Computed values

Rh(CH2CHCHCH)Cp adsorbed on Rh(100) was studied in rev-vdW-DF2 (remark: an adsorbate's ring lies on the surface, and has nearly left its metal), where its shortest bond between an Rh atom of the adsorbate and an Rh atom of the surface equals 2.52 Å, its shortest C–Rh bond length between adsorbate and surface equals 2.06 Å, its longest C–C bond in the adsorbed species equals 1.48 Å and its maximum Rh–C bond distance in the adsorbate equals 2.09 Å.